DFT results

formula; symmetry; theory; result
wurtzite GeC; -; PET-OMAD-S (machine-learned potential); "aggregate shear-wave velocity V_S 5.062 km/s; Debye temperature Θ_D from the average sound velocity 726.4 K"
Fe2CoPd; Cmmm, no. 65; PET-OMat-S (machine-learned potential); K_0 154 GPa
Nb3Mo3NiAl; Pmm2; r2SCAN; D(E) averaged from about 0.2 eV below to about 0.2 eV above E_F 1.163 states/eV per atom
Fr4Na4Te3Se; I4mm, no. 107; HISS; calculated min. direct gap 2.814 eV